Calculated properties

r2SCAN meta-GGA run on Ta3Ni20B6 [Fm-3m] finished: average volume per atom = 10.0 A^3/atom
r2SCAN meta-GGA run on Mg2Pt3Al [P-3m1] finished: magnesium electric field gradient (Vzz) = -0.09 ×10²¹ V/m², asymmetry parameter of the electric field gradient at Mg = 0.00, size of the Mg NMR quadrupolar coupling CQ = 0.414 MHz, frequency of the uppermost Mg NQR line = 0.124 MHz, aluminum electric field gradient (Vzz) = 0.21 ×10²¹ V/m², asymmetry parameter of the electric field gradient at Al = 0.00
r2SCAN+U shifted to the HSE06 gap run on Cu2Ti3Sb(PO4)6 [R3] finished: refractive index at 589 nm (E ⊥ c) = 1.86, n (E ∥ c, λ = 589 nm) = 2.42
r2SCAN meta-GGA run on LuGa [Cmcm] finished: magnetisation μ0M = 0.051 T, spin polarization at EF = 25 %
r2SCAN meta-GGA run on Sc2MgRh4In [P4/mmm] finished: average volume per atom = 16.0 A^3/atom
r2SCAN meta-GGA run on Ti6Co5Pt [Immm] finished: magnetisation μ0M = 0.42 T, spin polarization at EF = 63 %
r2SCAN meta-GGA run on Hf3Ru5B2 [P4/mbm] finished: E_form = -0.73 eV atom⁻¹
r2SCAN+rVV10 run on BaPd4Bi12 [Im-3] finished: optical reflectivity R at 450 nm = 60 %, optical reflectivity R at 550 nm = 62 %, optical reflectivity R at 633 nm = 67 %, optical reflectivity R at 650 nm = 67 %